An O atom (bonded to 2 In, 1 Ga and 1 Zn at 1.95 to 2.15 Å) in amorphous InGaZnO4 quenched at 3 K/ps (defect-free quenched configuration #4) was studied in r²SCAN with semicore states (remark: such values missed their lab check; a learned potential made the glass), where its electric quadrupole coupling constant C_Q of the O-17 nucleus equals 2.18 MHz.

Within r²SCAN+rVV10, the etch step (*Si)2(*SiCl)Si• + FNO(g) → (*Si)2(*SiCl)SiF + NO(g) (the dangling bond taking F from FNO) on Cl/Si(100)-(2×1) with Cl-Si-Si-Cl dimers (lateral cell size: 1.18 nm²) is found to have a zero-point energy correction to the reaction energy from separated reactants to separated products of 0.00 eV.

Within r²SCAN+rVV10, the band of the wag of SiH2 bonded to two O (mixed with the Si-O stretch of OH bonded to Si; one mode per cell) at the reacting site after the step O-SiH2I* + H2O → O-SiH2(OH)* + HI (earlier: SiH2I2 binds at O-H and loses I as HI) on hydroxylated (101) face of α-cristobalite SiO2 with 4.9 OH nm⁻² present as single silanols (slab model with a cell area of 1.6 nm²) (remark: such values missed their lab check in r2SCAN+rVV10; the product may have lower forms) is found to have a harmonic frequency ω of 941 cm^-1.

Within ωB97M-V//r²SCAN+rVV10, the reaction MoO2Cl2 → MoO2Cl* + Cl* on a-HfO2 slab with 6.7 surface OH per nm² (1.19 nm² periodic slab model) (remark: not checked against measurements; one patch of a glass that a learned potential made; other bonds change too) is found to have a final-state energy with products adsorbed, relative to reactants at infinite separation of -1.74 eV.

the gas-phase reaction CoCl2(CO) → CoCl2 + CO was studied in a collision-limit estimate on ωB97M(2)//PBE0-D3(BJ) (remark: not checked against measurements; a ground state's spin is unsure), where its maximum possible log10 k∞ at 200 °C, k∞ in s⁻¹ equals 11.4, its maximum possible log10 k∞ at 300 °C, k∞ in s⁻¹ equals 12.2 and its maximum possible log10 k∞ at 400 °C, k∞ in s⁻¹ equals 12.8.

Within r²SCAN+rVV10, the reaction MoCl5 → MoCl4* + Cl* at a full inhibitor layer of benzotriazole (bound by benzotriazole → C6H5N3*; 2.0 per nm²) on bare W(110) slab (1.48 nm² periodic slab model) (remark: not checked against measurements; an unconfirmed saddle; the inhibitors move aside, over an unknown barrier) is found to have a transition-state energy relative to the separated reactants of -4.62 eV and an increase in TS energy caused by the inhibitor, relative to the uninhibited surface, each at its best site of 2.14 eV.

Within rev-vdW-DF2, the reaction PhEt* + O* → cyclo[C(CHCH3)CHCHCHCHCH]* + OH* on Mo(321) (PhEt: ethylbenzene) (remark: this method missed its lab check) is found to have an activation barrier with respect to the separately adsorbed reactants of 1.14 eV.

the gas-phase dissociation GeH3(NHtBu)⁺ → GeH2(NHtBu)⁺ + H was studied in ωB97M-V//ωB97X-D3(BJ) (remark: not checked against measurements), where its ΔE of dissociation at 0 K equals 1.76 eV.

A surface Al atom (bonded to 5 O; 1.4 Å below the adsorbate-free surface's top heavy atom) beside intact adsorbed WF6 on hydroxylated α-Al2O3(0001), with 15.3 bridging OH per nm² (coverage 0.73 per nm²) was studied in PBEsol ΔSCF on r²SCAN+rVV10 geometries (remark: its lab check passed, but had no case like this; a bond of the surface opens), where its Al 2p3/2 CLS relative to the substrate component equals 0.49 eV.

1/2[110](001) slip in Pt3Ti [No. 221] (cut between adjacent atomic planes with a spacing of 1.96 Å) was studied in PBEsol on r²SCAN geometries (remark: not checked against measurements), where its γus (normal relaxation only) equals 1015 mJ/m² and its generalized stacking fault energy (GSFE) at the end of the slip path, relaxed only normal to the fault plane equals -12.2 mJ/m².

LiRhIn2 [Fm-3m] was studied in r2SCAN, where its unit cell dimension a equals 6.4648 angstrom.

Within HISS, a Ga vacancy near the interface of amorphous HfO2 on amorphous InGa3Zn2O8 (at a depth of 3.0 Å in amorphous InGa3Zn2O8 from interface 1) (remark: one site in one model; a metastable level in HSE06; includes a wider rearrangement of the stack; the same calculation in HSE06 missed its lab check) is found to have a (-1/-3) charge transition level above the a-InGa3Zn2O8 VBM of 2.58 eV.

W 5-atom cluster supported on TiN(111) with a complete F layer occupying the next layer of N sites (minimum-energy surface-parallel geometry) was studied in r²SCAN+rVV10 (remark: an idealized termination), where its shortest W-W bond length in the cluster equals 2.16 angstrom, its shortest interatomic distance to F in the surface equals 2.24 angstrom, its total Bader charge of the cluster equals 1.13 e, its Hirshfeld-partitioned net spin moment on the supported cluster equals 0.9 μ_B and its energy to detach the cluster from the support with its shape held frozen (positive if bound) equals 1.59 eV.

Within PBEsol, rutile-type TiO2 with 1 In and 1 V substituted on the Ti sublattice per 8-formula-unit cell (minimum-energy configuration among those examined, no residual stress, sp. gr. P1, rutile parent-cell axes (a ≤ b)) (remark: the same calculation in r2SCAN+rVV10 missed its lab check; the cell is polar, so this may be a frozen ferroelectric's response; undoped rutile TiO2 comes out much too soft) is found to have an ω_soft (E ∥ a) of 87 cm^-1, a frequency of the soft mode polarized along b of 132 cm^-1, a soft TO mode frequency for E ∥ c of 122 cm^-1, a relative contribution of the soft mode to the lattice dielectric constant along a of 0.14, a proportion of the ionic dielectric response along b arising from the soft phonon of 0.12 and a Δε_soft/ε_ion along c of 0.15.

the reaction RhF* + H* → Rh* + HF* on Al/Rh-terminated RhAl(110) was studied in optB88-vdW//rev-vdW-DF2 (remark: this method puts whole depositions too far uphill), where its reaction energy at infinite separation of the adsorbed species equals 0.51 eV.

monoclinic (P21/c) HfO2 with La on 6.25% of the cation sites, Y on 6.25% of the cation sites and compensating vacancies on 3.12% of the O sites (stress-free, one quasi-random Hf28La2Y2O62 cell) was studied in r²SCAN+rVV10 (remark: not checked against measurements), where its energy relative to the polar orthorhombic Pca2_1 phase equals -13.4 meV per formula unit.